Simulation summary

When a surface Hf atom (bonded to 5 O, and to F of the adsorbate; 0.9 Å below the adsorbate-free surface's top heavy atom; one of 3 alike) beside reacted ClF3 (split into ClF (on O) and 2 × F (on Hf)) on bare, unpassivated (001) surface of the monoclinic polymorph of HfO₂ (coverage 0.95 per nm²) is calculated with r2SCAN ΔSCF on r2SCAN+rVV10 geometries (remark: its lab check passed, but had no case like this; the surface is metastable, as it has a lower form; other products may be lower; less sure for a transition metal in a compound), the Hf 4f7/2 BE shift from the substrate signal is 0.17 eV, the initial-state Hf 4f7/2 chemical shift referenced to the substrate signal is 0.00 eV and the final-state (screening) contribution to the Hf 4f7/2 binding energy shift from the substrate line is 0.17 eV.